DFT results

crystal, symmetry, functional, cell volume per atom [Å³/atom]
cubic PdTl intermetallic, Pm-3m, r2SCAN+rVV10, 18.7